Compound; Space group; Case; Functional; Remark; Result
cubic Pd3In; Pm-3m, No. 221; Sb_In center, 1 in 8; DFT-HSE06; -; substitution energy -0.17 eV
orthorhombic La5IrGa2; Pbam, No. 55; -; r2SCAN+SOC; doubtful: it includes the strain energy of another functional's geometry; formation energy from the elements -0.62 eV atom⁻¹
tetragonal Sc4PtIn3; P4/mmm, No. 123; -; MACE-MPA-0 (machine-learned potential); -; "elastic constant C44 50.77 GPa; Poisson's ratio (Voigt–Reuss–Hill average) 0.300; polycrystalline longitudinal elastic wave velocity vl 3.961 km s⁻¹; polycrystalline shear wave velocity 2.119 km s⁻¹; θD from the mean sound velocity 253.0 K"
Zn3SeTe2; Cc; (010) surface, 12.6 Å film; r2SCAN+D4; -; specific surface energy 0.46 J/m^2
WIr7; Fm-3m; neutral W-on-Ir antisite (next to 12 Ir), 32-atom cell, W-rich; DFT-PBEsol; doubtful; defect formation enthalpy ΔHf -1.22 eV
trigonal Mg3Y3Rh2Zn; P31m, No. 157; Lu_Y center, 1 in 9; HISS; -; mean density of states in a window of roughly ±0.4 eV centred on EF 0.509 states/eV per atom
trigonal CdSb2 (0001) surface; P-3m1, No. 164; 21.9 Å film; DFT-r2SCAN; -; mean density of states in a window of roughly ±0.2 eV centred on EF 0.565 states/eV per atom
trigonal Sc3RhGa3Si2; P31m, No. 157; Zr_Sc center, 1 in 9; DFT-r2SCAN; -; substitution energy 0.33 eV
trigonal HfZr2S4Se2; P-3m1, No. 164; -; HSE06+D3(BJ); -; "calculated maximum bandgap in the neighbourhood of the Fermi energy 1.246 eV; calculated gap between the highest occupied and lowest unoccupied levels 1.246 eV"
monoclinic Fe2Ir; C2/m, No. 12; -; HISS; -; magnetic moment per atom 2.40 μ_B/atom
monoclinic ZrNbSn2S8; Pm, No. 6; -; rev-vdW-DF2; -; mean density of states in a window of roughly ±0.4 eV centred on EF 0.227 states/eV per atom
V3W6Cr2; C2/m; (110) surface, 8.5 Å film; DFT-HSE06; doubtful: it includes the strain energy of another functional's geometry; specific surface energy 3.69 J/m^2
CaY2Cu2Al7; R-3m; Ga substituting for Al (6-fold site), 1 in 28; r2SCAN+rVV10; -; mean density of states in a window of roughly ±0.4 eV centred on EF 0.368 states/eV per atom
monoclinic Zr3InC (110) surface; C2/m, No. 12; 8.4 Å film; DFT (LDA); -; vacuum work function 3.67 eV
NbPt2; -; (110) film, about 10 Å thick, with Ta for the outermost Nb; DFT-r2SCAN; -; vacuum work function 4.94 eV
orthorhombic YCu2Ga2; Fmmm, No. 69; -; DFT-r2SCAN; -; calculated band-gap energy 0.00 eV